DFT results

- InGaZnO4 (P2/m), In-on-Zn antisite, with its cations ordered, in its lowest form at each charge: DFT-HSE06 (remark: not checked against measurements) formation energy change ΔE_form at the VBM for defect charge +1 and a -1.5% hydrostatic change in cell volume 144 meV, formation energy change ΔE_form at the VBM for defect charge +1 and a +1.5% hydrostatic change in cell volume -138 meV, change in defect formation energy at -2% biaxial strain in the (001) plane for charge state +1, with the Fermi level at the VBM -29 meV, change in defect formation energy at +2% biaxial strain in the (001) plane for charge state +1, with the Fermi level at the VBM 42 meV, strain-induced shift in formation energy for charge state q = +1 with EF at the valence band maximum, uniaxial stress along [100], ε = -1% 8 meV, strain-induced shift in formation energy for charge state q = +1 with EF at the valence band maximum, uniaxial stress along [100], ε = +1% -8 meV
- a-Si2N2O, reaction Si-N + HBr → Si-Br + H-N of one molecule with one Si-N bond, at one 1.75 Å bond picked as typical, with the attacked Si bonded to 2 O and 2 N, and the leaving N to 3 Si at angles of 131° and 132° to the bond: r²SCAN on r²SCAN+rVV10 geometries (remark: not checked against measurements; a learned potential made the glass) E(pre-reaction complex) − E(empty glass) − E(free molecule) 1.89 eV
- tetragonal (P42/nmc) Hf0.5Zr0.5O2 with Mg on 3.12% of the cation sites and compensating vacancies on 1.56% of the O sites, clamped to the polar phase's (001) plane at -3% biaxial strain, in its own lowest orientation, one quasi-random Zr16Hf15MgO63 cell: r²SCAN+rVV10 (remark: this method missed its lab check) mean strain-clamped static permittivity, electronic plus ionic 42.5, out-of-plane static dielectric constant at fixed strain, with the fourfold axis along the film normal 18.0, lowest principal static dielectric constant at constant strain 18.0, middle eigenvalue of the static dielectric tensor at fixed strain 48.4, maximum principal value of the clamped static dielectric tensor (constant strain) 61.2
- Rh-substituted (Al site) asymmetric 52.2° Σ75 (3 -4 0)/(2 -11 10) boundary in RhAl (CsCl type), lowest arrangement found, 1.5 antisite atoms per nm²: RPBE (remark: not checked against measurements) mean energy change per antisite atom on segregation from a substitutional site in bulk RhAl (negative if bound) -1.52 eV